First-principles data

r²SCAN predicts that B diffusion along the Σ5 (310)[001] symmetric tilt grain boundary in fcc Cu (remark: this method missed its lab check) has a segregation energy referenced to the solute's lowest-energy site in bulk Cu (negative values favor segregation) of -1.65 eV.